DFT results

GeSi5 (P21/m), (010) surface, 5.8 Å film, hydrogen-capped by LDA → valence band maximum below the vacuum level 4.9 eV